Computed values

[r2SCAN+rVV10] H2O adsorbed on amorphous InGaZnO4 with 6.9 OH per nm², coverage 0.86 per nm², intact (remark: one small patch, and a learned potential made the glass; the surface is metastable, as it has a lower form): shortest bond from adsorbate O to surface Ga = 2.19 Å, shortest hydrogen bond (O-H···O, from the adsorbate's H to the acceptor) = 1.62 Å, largest change in O-H bond length on adsorption = 0.044 Å
[r2SCAN+rVV10] OH on the bare GaN(101̄0) surface, coverage 1.01 × 10¹⁴ cm⁻², molecular state: shortest bond from adsorbate O to surface Ga = 1.79 Å, largest change in O-H bond length on adsorption = -0.008 Å